Computed values

## amorphous Si-O-C network in which 9% of the atoms are C and none are H (model stoichiometry Si42C10O64), one Kr atom, at one cell's bottleneck, in a ring of 12 Si, 1 C and 11 O atoms, centred 2.78 Å from the nearest atom of the undisturbed glass, closest contact Kr to O 2.90 Å
PBE0-D3(BJ) on r²SCAN+rVV10 geometries results
remark: not checked against measurements; the glass is a bond-switching model
barrier to permeation (highest point of the easiest path through the glass, relative to the free gas): 0.05 eV
barrier to diffusion (highest point of the easiest path through the glass, relative to the lowest site): 0.38 eV

## organosilicate glass (SiCOH) with one methyl group to three Si (modelled as Si30C10O55H30), one He atom, at one cell's bottleneck, in a ring of 11 Si and 11 O atoms, centred 1.78 Å from the nearest atom of the undisturbed glass, closest contact He to H 2.09 Å
r²SCAN+rVV10 results
remark: not checked against measurements; the glass is a bond-switching model
barrier to permeation (highest point of the easiest path through the glass, relative to the free gas): 0.22 eV
barrier to diffusion (highest point of the easiest path through the glass, relative to the lowest site): 0.25 eV
zero-point correction to the barrier to permeation: 0.04 eV

## SiO2 with an amorphous structure, one NH3 molecule, at one cell's bottleneck, in a ring of 9 Si and 9 O atoms, centred 1.99 Å from the nearest atom of the undisturbed glass, closest contact H to O 2.14 Å
rev-vdW-DF2 on r²SCAN+rVV10 geometries results
remark: not checked against measurements; a learned potential made the glass; a lower path may be missing
barrier to permeation (highest point of the easiest path through the glass, relative to the free gas): 0.17 eV
barrier to diffusion (highest point of the easiest path through the glass, relative to the lowest site): 0.76 eV

## InGaZnO4 with an amorphous structure, one H2 molecule, at one cell's bottleneck, centred 1.51 Å from the nearest atom of the undisturbed glass, closest contact H to O 1.86 Å
r²SCAN on r²SCAN+rVV10 geometries results
remark: not checked against measurements; a learned potential made the glass; bonds of the glass change; for the intact gas, which may also react with the glass; the gas reacts beyond the saddle
barrier to permeation (highest point of the easiest path through the glass, relative to the free gas): 1.86 eV
barrier to diffusion (highest point of the easiest path through the glass, relative to the lowest site): 1.72 eV

## p-OSG (SiCOH) with 2 CH3 per 3 Si (cell composition Si27C18O45H54), one He atom, at one cell's bottleneck, centred 2.95 Å from the nearest atom of the undisturbed glass, closest contact He to H 2.98 Å
r²SCAN on r²SCAN+rVV10 geometries results
remark: not checked against measurements; the glass is a bond-switching model; the top is approximate, as no saddle converged
barrier to permeation (highest point of the easiest path through the glass, relative to the free gas): 0.00 eV
barrier to diffusion (highest point of the easiest path through the glass, relative to the lowest site): 0.00 eV

## Si4O5N2 with an amorphous structure, one H2 molecule, at one cell's bottleneck, in a ring of 6 Si, 1 N and 5 O atoms, centred 2.11 Å from the nearest atom of the undisturbed glass, closest contact H to O 2.17 Å
r²SCAN on r²SCAN+rVV10 geometries results
remark: not checked against measurements; a learned potential made the glass
barrier to permeation (highest point of the easiest path through the glass, relative to the free gas): 0.68 eV
barrier to diffusion (highest point of the easiest path through the glass, relative to the lowest site): 0.73 eV

## hydrogenated amorphous silicon carbon nitride (SiCN:H) with 39 at.% H (model composition Si36N22C28H54), one He atom, at one cell's bottleneck, centred 1.88 Å from the nearest atom of the undisturbed glass, closest contact He to H 2.17 Å
rev-vdW-DF2 on r²SCAN+rVV10 geometries results
remark: not checked against measurements; the glass is a bond-switching model
barrier to permeation (highest point of the easiest path through the glass, relative to the free gas): 0.13 eV
barrier to diffusion (highest point of the easiest path through the glass, relative to the lowest site): 0.17 eV

## hydrogenated amorphous silicon nitride (SiN:H) with 20% H (modelled as Si44N62H26), one triplet O2 molecule, at one cell's bottleneck, in a ring of 7 Si and 7 N atoms, centred 1.27 Å from the nearest atom of the undisturbed glass, closest contact O to H 1.76 Å
r²SCAN+rVV10 results
remark: not checked against measurements; the glass is a bond-switching model; the search can miss sites where the gas takes an electron or reacts; for the intact gas, which may also react with the glass; the gas is partly an ion, which semilocal DFT favours; some of the gas's spin passes to the glass
barrier to permeation (highest point of the easiest path through the glass, relative to the free gas): 3.90 eV
barrier to diffusion (highest point of the easiest path through the glass, relative to the lowest site): 3.80 eV
zero-point correction to the barrier to permeation: 0.06 eV